First-principles data

formula, space group, system, theory, remark, result
tetragonal NiFe2Mn, P4/mmm, -, DFT (PBEsol), doubtful, electronic density of states near the Fermi level (within about 0.2 eV) 1.081 states/eV per atom; ⟨v_F⟩ 3.068 10⁵ m/s; spin polarization P close to the Fermi level 8.81 %; max. atomic spin moment m_s 1.813 Bohr magnetons; magnetocrystalline anisotropy per atom (positive favours an easy axis over an easy plane) 0.107 meV atom⁻¹; magnetocrystalline anisotropy constant K (K > 0 for an easy axis) 1.641 MJ/m³
cubic Ta2Bi2O7, Fd-3m, lattice parameters set to Bi2Ir2O7 values, mBEEF, -, electronic density of states near the Fermi level (within about 0.4 eV) 0.528 states/eV per atom